Calculated properties

Task: estimate the r²SCAN on r²SCAN+rVV10 geometries result for a free-standing ZrO2 slab (parent phase: polar orthorhombic Pca21, orientation: (001), cation layers: 6) (polar axis c, at -3% biaxial strain, with 1 × (OH⁻ added on the positive face and H⁺ added on the negative face) per 25 Å² cell) (remark: not checked against measurements; rough, as the bare film leaves this phase).
Answer: ΔE_rxn per pair of charges added to the faces (clean-slab reference, H2O consumed, exothermic if negative) -0.149 eV

Task: estimate the one-shot HSE06 on r²SCAN+rVV10 orbitals and geometries result for a free-standing Hf0.5Zr0.5O2 slab (parent phase: polar orthorhombic Pca21, orientation: (001), cation layers: 6) (polar axis c, Hf and Zr in alternate planes, with 2 × (O replaced by 2 F) on each face per 26 Å² cell, faces named by its polarization as cut) (remark: not checked against measurements; the film left that phase as it relaxed, and what it became depends on the search; rough, as the bare film leaves this phase).
Answer: ΔE per O → 2 F exchange vs. the bare slab (HF in, H2O out, negative if favorable) -2.441 eV

Q: What does r²SCAN+rVV10 give for a free-standing (111) film of 2 cation layers cut from polar orthorhombic (Pca21) HfO2 (polar axis c, with 4 H2O taken up on each face per 45 Å² cell) (remark: this method missed its lab check; includes the effect of the field from its faces' net charge)?
A: The ΔE_ads per H2O vs. the bare slab (exothermic if negative) is -1.310 eV.